DFT results

When an O atom (bonded to 1 Ga and 3 Zn; 3.38 Å from the defect) at interstitial H (charge +1; as a hydroxyl; nearest metals Zn at 2.3 Å, Zn at 2.4 Å, Ga at 2.5 Å, Zn at 2.5 Å and Zn at 2.6 Å) in amorphous Ga-Zn mixed oxide with a molar Ga-to-Zn ratio of 1:2 is calculated with HSE06 on r2SCAN geometries (remark: such values missed their lab check; a learned potential made the glass), the ¹⁷O quadrupolar coupling constant C_Q is 3.39 MHz.